DFT results

At the r²SCAN level, MgZrMo (space group P4/nmm) shows a Zr quadrupolar coupling constant CQ (absolute value) of 1.78 MHz, a highest Zr NQR frequency of 0.533 MHz, a Vzz at the Mo nucleus of 1.68 ×10²¹ V/m², an asymmetry parameter of the electric field gradient at Mo of 0.00, a Mo quadrupolar coupling constant CQ (absolute value) of 0.893 MHz and a highest Mo NQR frequency of 0.268 MHz. According to r²SCAN, VNiIrGa (space group I4̄m2) has a Ni quadrupolar coupling constant CQ (absolute value) of 7.23 MHz, a highest Ni NQR frequency of 3.61 MHz, a Vzz at the Ga nucleus of 2.78 ×10²¹ V/m², an asymmetry parameter of the electric field gradient at Ga of 0.00, a Ga quadrupolar coupling constant CQ (absolute value) of 11.5 MHz and a highest Ga NQR frequency of 5.74 MHz. According to r2SCAN+rVV10, ScZrSb₂ (space group R3̄m) has a Zr quadrupolar coupling constant CQ (absolute value) of 5.90 MHz, a highest Zr NQR frequency of 1.77 MHz, a Vzz at the Sb nucleus of -0.55 ×10²¹ V/m², an asymmetry parameter of the electric field gradient at Sb of 0.00, a Sb quadrupolar coupling constant CQ (absolute value) of 7.24 MHz and a highest Sb NQR frequency of 2.17 MHz. According to r²SCAN, CaLaAu₂ (space group Amm2) has a La quadrupolar coupling constant CQ (absolute value) of 8.57 MHz and a highest La NQR frequency of 1.79 MHz.